Calculated properties

Within HSE06, V_O–H complex near the a-SiO2/a-InGaZnO4 interface, model 2 (in the amorphous InGaZnO4, 0.5 Å away from interface 1) (remark: one site in one model; includes a wider rearrangement of the stack; not checked against measurements) is found to have an energy required to remove the H atom to a free neutral atom at fixed defect charge +1 of 3.35 eV.
Within HISS, a missing gallium atom with added H near the interface of amorphous Al2O3 on amorphous InGaZnO4 (in the amorphous InGaZnO4, 2.2 Å away from interface 1) (remark: one site in one model; an unsure charge correction; the passivant doesn't stay bonded at the defect; includes a wider rearrangement of the stack; its depth differs with its charge; not checked against measurements) is found to have an energy required to remove the H atom to a free neutral atom at fixed defect charge -1 of 3.93 eV, an energy required to remove the H atom to a free neutral atom at fixed defect charge -2 of 4.90 eV and a binding energy Eb referenced to an isolated H atom, positive for a bound state, for the Fermi level at the conduction band minimum of amorphous InGaZnO4 of 3.28 eV.
Al on In's site with added H near the interface of amorphous HfO2 on amorphous In2O3 (3.0 Å into the amorphous In2O3 from interface 1) was studied in HISS (remark: one site in one model; not checked against measurements), where its energy required to remove the H atom to a free neutral atom at fixed defect charge +2 equals 3.53 eV, its energy required to remove the H atom to a free neutral atom at fixed defect charge +1 equals 5.06 eV, its dissociation energy for release of a free H atom, EF = E_VBM of a-In2O3 equals 6.22 eV, its E_bind of H (isolated-atom reference, positive = stable against loss of the atom), EF at mid-gap of amorphous In2O3 equals 4.74 eV and its binding energy Eb referenced to an isolated H atom, positive for a bound state, for the Fermi level at the conduction band minimum of amorphous In2O3 equals 3.47 eV.
the Ti_In-H complex near the amorphous Al2O3/bixbyite In2O3(001) interface (in bixbyite In2O3, 3.7 Å from interface 1) was studied in HSE06 (remark: one site in one model; not checked against measurements), where its energy required to remove the H atom to a free neutral atom at fixed defect charge +1 equals 1.67 eV, its binding energy with respect to free atomic hydrogen (positive if bound) for EF at the valence band edge of bixbyite-type In2O3 equals 4.65 eV, its binding energy with respect to free atomic hydrogen for a mid-gap Fermi level in bixbyite-type In2O3 (positive means favourable) equals 3.35 eV and its BE w.r.t. free H atom (positive = bound, EF at bixbyite In2O3 CB edge) equals 2.05 eV.
Within HISS, an O vacancy with added H near the interface of amorphous Al2O3 on amorphous InGa3Zn2O8 (0.4 Å into the amorphous Al2O3 from interface 2) (remark: one site in one model; includes a wider rearrangement of the stack; a lower structure may be missing; the passivant doesn't stay bonded at the defect; not checked against measurements) is found to have a dissociation energy for release of a free H atom, EF = E_VBM of a-InGa3Zn2O8 of 5.84 eV and an E_bind of H (isolated-atom reference, positive = stable against loss of the atom), EF at mid-gap of amorphous InGa3Zn2O8 of 3.94 eV.
Within HSE06, an O vacancy with added H near the interface of amorphous HfO2 on amorphous In3GaZn2O8 (5.1 Å into the amorphous HfO2 from interface 1) (remark: one site in one model; the defect moves or rebonds away from this site; a lower structure may be missing; the passivant doesn't stay bonded at the defect; not checked against measurements) is found to have a dissociation energy for release of a free H atom, EF = E_VBM of a-In3GaZn2O8 of 4.78 eV, an E_bind of H (isolated-atom reference, positive = stable against loss of the atom), EF at mid-gap of amorphous In3GaZn2O8 of 3.64 eV and a binding energy Eb referenced to an isolated H atom, positive for a bound state, for the Fermi level at the conduction band minimum of amorphous In3GaZn2O8 of 2.51 eV.
Within HISS, a Si dangling bond (backed by three O) with added H near the interface of SiO2 on Si(001) (in the amorphous SiO2, 3.1 Å away from interface 1) (remark: one site in one model; a lower structure may be missing; the same calculation in HSE06 missed its lab check) is found to have an energy required to remove the H atom to a free neutral atom at fixed defect charge 0 of 4.35 eV, a H binding energy with respect to the isolated atom, Fermi energy at the valence-band edge of Si (positive if binding is favourable) of 3.92 eV, a BE relative to gas-phase atomic H (EF = (EC + EV)/2 of Si, positive = favorable binding) of 4.35 eV and a BE relative to gas-phase atomic H (EC − EF = 0 in Si, positive = favorable binding) of 4.35 eV.
Within r2SCAN, a Ge dangling bond (backed by three Ge) with added H near the interface of GeO2 on Ge(001) (model 2) (d_int = 0.0 Å (in Ge, from interface #2)) (remark: one site in one model; a lower structure may be missing; not checked against measurements) is found to have an energy required to remove the H atom to a free neutral atom at fixed defect charge 0 of 3.02 eV, a H binding energy with respect to the isolated atom, Fermi energy at the valence-band edge of Ge (positive if binding is favourable) of 2.86 eV, a BE relative to gas-phase atomic H (EF = (EC + EV)/2 of Ge, positive = favorable binding) of 2.73 eV and a BE relative to gas-phase atomic H (EC − EF = 0 in Ge, positive = favorable binding) of 2.60 eV.
substitutional aluminum (Al_Zn) with additional hydrogen near the a-HfO2/a-InGaZn4O7 heterointerface (in the amorphous InGaZn4O7, 2.3 Å away from interface 1) was studied in HSE06 (remark: one site in one model; not checked against measurements), where its dissociation energy for release of a free H atom, EF = E_VBM of a-InGaZn4O7 equals 5.02 eV, its E_bind of H (isolated-atom reference, positive = stable against loss of the atom), EF at mid-gap of amorphous InGaZn4O7 equals 3.78 eV and its binding energy Eb referenced to an isolated H atom, positive for a bound state, for the Fermi level at the conduction band minimum of amorphous InGaZn4O7 equals 2.54 eV.
Within HISS, an N dangling bond (backed by three Ga) with added H near the interface of Al2SiO5 on GaN(0001) (1.2 Å into the GaN from interface 2, the N face, (000-1), of GaN against Al2SiO5) (remark: one site in one model; a lower structure may be missing; not checked against measurements) is found to have an energy required to remove the H atom to a free neutral atom at fixed defect charge 0 of 4.87 eV, a binding energy of H in the p-type limit (EF at the GaN VBM, free-atom reference, positive if bound) of 4.87 eV, an energy cost of removing the bound H as a free atom with EF at mid-gap of GaN of 4.66 eV and a H removal energy referenced to the free atom at EF = Ev + Eg of GaN (positive if bound) of 2.63 eV.
a Si dangling bond (backed by two Si and one O) with added H near the interface of HfO2/SiO2 on Si(001) (model 2) (depth 0.6 Å in the Si, lower (001) face against SiO2, interface 4) was studied in r2SCAN (remark: one site in one model; a lower structure may be missing; the same calculation in HSE06 missed its lab check), where its energy required to remove the H atom to a free neutral atom at fixed defect charge 0 equals 3.66 eV, its H binding energy with respect to the isolated atom, Fermi energy at the valence-band edge of Si (positive if binding is favourable) equals 3.66 eV, its BE relative to gas-phase atomic H (EF = (EC + EV)/2 of Si, positive = favorable binding) equals 3.66 eV and its BE relative to gas-phase atomic H (EC − EF = 0 in Si, positive = favorable binding) equals 3.66 eV.
substitutional tin (Sn_Ga) with additional hydrogen near the a-HfO2/a-InGa3Zn2O8 heterointerface (in the amorphous InGa3Zn2O8, 6.3 Å away from interface 1) was studied in HISS (remark: one site in one model; not checked against measurements), where its dissociation energy for release of a free H atom, EF = E_VBM of a-InGa3Zn2O8 equals 6.05 eV, its E_bind of H (isolated-atom reference, positive = stable against loss of the atom), EF at mid-gap of amorphous InGa3Zn2O8 equals 4.15 eV and its binding energy Eb referenced to an isolated H atom, positive for a bound state, for the Fermi level at the conduction band minimum of amorphous InGa3Zn2O8 equals 2.24 eV.
an O vacancy with added H near the interface of amorphous Al2O3 on amorphous In3GaZn2O8 (0.4 Å into the amorphous In3GaZn2O8 from interface 1) was studied in HISS (remark: one site in one model; a lower structure may be missing; the passivant doesn't stay bonded at the defect; its depth differs with its charge; not checked against measurements), where its dissociation energy for release of a free H atom, EF = E_VBM of a-In3GaZn2O8 equals 5.59 eV, its E_bind of H (isolated-atom reference, positive = stable against loss of the atom), EF at mid-gap of amorphous In3GaZn2O8 equals 4.00 eV and its binding energy Eb referenced to an isolated H atom, positive for a bound state, for the Fermi level at the conduction band minimum of amorphous In3GaZn2O8 equals 2.40 eV.
an As dangling bond (backed by two Ga) with added H near the interface of Al2O3 on As-terminated GaAs(001) (0.7 Å inside the GaAs from interface 1, where its top As-terminated (001) surface meets Al2O3) was studied in r2SCAN (remark: one site in one model; a lower structure may be missing; not checked against measurements), where its energy required to remove the H atom to a free neutral atom at fixed defect charge 0 equals 2.88 eV, its binding energy of H in the p-type limit (EF at the GaAs VBM, free-atom reference, positive if bound) equals 2.14 eV, its energy cost of removing the bound H as a free atom with EF at mid-gap of GaAs equals 2.57 eV and its H removal energy referenced to the free atom at EF = Ev + Eg of GaAs (positive if bound) equals 2.48 eV.
Within r2SCAN, an N dangling bond (backed by three Ga) with added H near the interface of Al2O3 on GaN(0001) (N-face GaN(000-1)/Al2O3, interface no. 2, 1.3 Å on the GaN side) (remark: one site in one model; a lower structure may be missing; not checked against measurements) is found to have an energy required to remove the H atom to a free neutral atom at fixed defect charge 0 of 4.76 eV, a binding energy of H in the p-type limit (EF at the GaN VBM, free-atom reference, positive if bound) of 4.76 eV, an energy cost of removing the bound H as a free atom with EF at mid-gap of GaN of 4.40 eV and a H removal energy referenced to the free atom at EF = Ev + Eg of GaN (positive if bound) of 3.22 eV.
Within HSE06, a regular C-C bond with added H near the interface of SiO2 on the polar faces of 4H-SiC (model 4) (1.1 Å into the 4H-SiC from interface 1, the Si face, (0001), of 4H-SiC against SiO2) (remark: one site in one model; the defect moves or rebonds away from this site; not checked against measurements) is found to have an energy required to remove the H atom to a free neutral atom at fixed defect charge -1 of 3.51 eV and a binding energy relative to an isolated H atom with the Fermi level at the conduction band minimum of 4H-SiC (positive = bound) of 2.29 eV.
V_O + H near the interface of a-Al2O3 on a-InGaZn4O7 (in the amorphous Al2O3, 0.1 Å away from interface 1) was studied in HISS (remark: one site in one model; a nearby site is lower; a lower state of another sort isn't counted; a lower structure may be missing; the passivant doesn't stay bonded at the defect; includes a wider rearrangement of the stack; not checked against measurements), where its dissociation energy for release of a free H atom, EF = E_VBM of a-InGaZn4O7 equals 4.99 eV and its E_bind of H (isolated-atom reference, positive = stable against loss of the atom), EF at mid-gap of amorphous InGaZn4O7 equals 3.29 eV.
Within HISS, an N dangling bond (backed by two Si) with added H near the interface of nitrided SiO2 on Si0.75Ge0.25(110) strained to Si (depth in Si0.75Ge0.25 = 0.2 Å, relative to interface 2) (remark: one site in one model; the defect moves or rebonds away from this site; a lower structure may be missing; the same calculation in HSE06 missed its lab check) is found to have an energy required to remove the H atom to a free neutral atom at fixed defect charge 0 of 3.51 eV, a binding energy of H in the p-type limit (EF at the Si0.75Ge0.25 VBM, free-atom reference, positive if bound) of 3.10 eV, an energy cost of removing the bound H as a free atom with EF at mid-gap of Si0.75Ge0.25 of 3.51 eV and a H removal energy referenced to the free atom at EF = Ev + Eg of Si0.75Ge0.25 (positive if bound) of 3.51 eV.
Within r2SCAN+rVV10, an O dangling bond (backed by two Al) with added H near the interface of amorphous Al2O3 on monolayer WSe2 (1.5 Å into the amorphous Al2O3 from interface 1) (remark: one site in one model; a lower structure may be missing; not checked against measurements) is found to have a binding energy (positive if bound) relative to a free H atom (Fermi level at the VBM of monolayer WSe2) of 3.44 eV, a binding energy (positive if bound) relative to a free H atom (Fermi level at mid-gap of monolayer WSe2) of 2.73 eV and a binding energy (positive if bound) relative to a free H atom (Fermi level at the CBM of monolayer WSe2) of 2.03 eV.
Within HSE06, a silicon dangling bond with three silicon neighbors after hydrogen addition, close to the interface of HfO2 with Si(001) (0.6 Å deep in Si, interface 1, top HfO2/Si(001) interface) (remark: one site in one model; a nearby site is lower; a lower state of another sort isn't counted; a lower structure may be missing; this method missed its lab check) is found to have a H binding energy with respect to the isolated atom, Fermi energy at the valence-band edge of Si (positive if binding is favourable) of 3.24 eV.
Within HSE06, an N dangling bond (backed by three Si) with added H near the interface of Si3N4 on Si(111) (in the amorphous Si3N4, 5.1 Å away from interface 1) (remark: one site in one model; a lower structure may be missing; not checked against measurements) is found to have a H binding energy with respect to the isolated atom, Fermi energy at the valence-band edge of Si (positive if binding is favourable) of 3.46 eV, a BE relative to gas-phase atomic H (EF = (EC + EV)/2 of Si, positive = favorable binding) of 2.90 eV and a BE relative to gas-phase atomic H (EC − EF = 0 in Si, positive = favorable binding) of 2.34 eV.
an N dangling bond (backed by three Ga) with added H near the interface of SiO2 on the polar faces of GaN (N-face GaN(000-1)/SiO2, interface no. 2, 1.1 Å on the GaN side) was studied in HSE06 (remark: one site in one model; a lower structure may be missing; not checked against measurements), where its energy required to remove the H atom to a free neutral atom at fixed defect charge 0 equals 4.68 eV, its binding energy of H in the p-type limit (EF at the GaN VBM, free-atom reference, positive if bound) equals 4.68 eV, its energy cost of removing the bound H as a free atom with EF at mid-gap of GaN equals 4.68 eV and its H removal energy referenced to the free atom at EF = Ev + Eg of GaN (positive if bound) equals 3.30 eV.
As on Ga's site with added H near the interface of Al2O3 on As-terminated In0.5Ga0.5As(001) (8.3 Å inside the In0.5Ga0.5As from interface 1, where its top As-terminated (001) surface meets Al2O3) was studied in HISS (remark: one site in one model; not checked against measurements), where its energy required to remove the H atom to a free neutral atom at fixed defect charge 0 equals 1.81 eV.
Within HISS, an O vacancy with added H near the interface of amorphous HfO2 on amorphous SiO2 (0.3 Å into the amorphous HfO2 from interface 1) (remark: one site in one model; a lower structure may be missing; the passivant doesn't stay bonded at the defect; includes a wider rearrangement of the stack; not checked against measurements) is found to have an energy required to remove the H atom to a free neutral atom at fixed defect charge +2 of -0.36 eV and a dissociation energy for release of a free H atom, EF = E_VBM of a-HfO2 of 5.58 eV.